Computed values

Formula, Space group, Case, Theory, Remark, Result
"methylated a-SiO₂ slab modeling SiOCH, bearing 2.8 Si-CH₃ groups and 1.4 OH groups per nm²", -, "reaction O-H* + AlH3(NMe3) → O-AlH2(NMe3)* + H2 (AlH3(NMe3) = trihydrido(trimethylamine)aluminium), 1.45 nm² cell", HSE06-D3(BJ)//r2SCAN+rVV10, r2SCAN+rVV10 missed its lab check on barriers; one patch of a glass that a learned potential made; the slab may have a lower form, activation barrier from the adsorbed state 0.56 eV; transition-state energy referenced to the reactants at infinite separation -0.31 eV
K₂SrIn₇, Cmcm, "r2SCAN structure, axes a < b < c", r2SCAN + Boltzmann transport with a constant relaxation time, this method missed its lab check on Hall coefficients for a constant mean free path, ordinary low-field Hall coefficient RH for B ∥ a at 295 K (negative for electrons) -4.84 ×10⁻¹⁰ m³/C; ordinary low-field Hall coefficient RH for B ∥ b at 295 K (negative for electrons) 13.7 ×10⁻¹⁰ m³/C; normal Hall coefficient at 295 K in a weak magnetic field parallel to c (negative for n-type conduction) 15.0 ×10⁻¹⁰ m³/C; orientationally averaged weak-field ordinary Hall coefficient at 295 K 7.98 ×10⁻¹⁰ m³/C
"Si–O bond scission in Si(CH₃)(OH)₂-OSi(OH)₃, a molecular model of low-k organosilicate glass, via acidic hydrolysis with H₃O⁺ in water", -, "3 further explicit waters, etchant at 1 mol/L, an alternative to the lowest path found, direct path with no adduct", PBE0-D3(BJ)/SMD//B3LYP-D4, "this method missed its lab check; probably too high, as the hydronium must stay beside the bond", "effective activation Gibbs energy at 25 °C (maximum rise above the lowest preceding minimum, reactants included) 97.8 kJ mol⁻¹"
dissociation of adsorbed SiCl into adsorbed Cl and Si on the Si-terminated IrSi(011) surface (lattice parameters b < a < c), -, -, RPBE//rev-vdW-DF2, the saddle is mainly another motion than the bond's breaking, forward activation barrier from the adsorbed reactant 0.58 eV
"Si(100)-(2×1) with two Cl per dimer, one on each dimer atom", -, "reaction Cl* + MoO2Cl2 → MoO2Cl3* (bound by one of its O in the place of that Cl), 1.18 nm² cell", r2SCAN+rVV10, -, newly formed Mo-Cl bond length in the product 2.36 Å; newly formed O-Si bond length in the product 1.65 Å
reaction Rh(MeCp)(chd)(g) + 12 NH3(g) → Rh(s) + 12 HCN(g) + 39/2 H2(g), -, "chd: 1,3-cyclohexadiene", rev-vdW-DF2, "this method missed its lab check, putting depositions too far uphill", "reaction energy (electronic) 25.45 eV; ΔrG at 200 °C, pi = 1 bar for every gas 9.01 eV; ΔrG at 300 °C, pi = 1 bar for every gas 6.52 eV; ΔrG at 400 °C, pi = 1 bar for every gas 3.98 eV"
a-InGaZnO (In:Ga:Zn = 2:1:2), -, "O atom (neighbours Ga at 1.83 Å (which has 4 O), Ga at 1.95 Å (5 O), In at 2.21 Å (6 O); 3.92 Å from the defect) at an O vacancy (charge 0; the missing O was bonded to 2 In, 1 Ga and 1 Zn; nearest metals Zn at 1.5 Å, In at 1.9 Å, Ga at 2.5 Å, In at 2.6 Å and Zn at 3.1 Å), 1 eV broadening, energy scale calibrated to ZnO's measured peak", LAK with a full core hole on r2SCAN geometries, such values missed their lab check; a learned potential made the glass, oxygen K-edge photoabsorption onset (defined by σ reaching 0.25 Mb) 532.39 eV; intensity-weighted mean energy of the O K-edge absorption (528–548 eV) 538.76 eV; energy position of peak 1 of 2 in the O K-edge X-ray absorption near-edge structure 534.4 eV; hν at the 2nd of 2 O K-edge absorption maxima 537.3 eV
Pd_6 cluster on α-Al₂O₃(0001) hydroxylated with 15.3 bridging OH per nm², -, "lowest form found, unreacted with the surface", r2SCAN+rVV10, this method missed its lab check, "−E_form per atom of the adsorbed cluster, relative to isolated adatoms (positive = stable) 1.21 eV; detachment energy of one atom to an isolated adatom 1.54 eV; E_bind per atom, free-atom reference (positive = stable) 2.59 eV; energy to split into supported clusters of 4 and 2 atoms 2.65 eV; energy to split into supported clusters of 3 and 3 atoms 3.29 eV"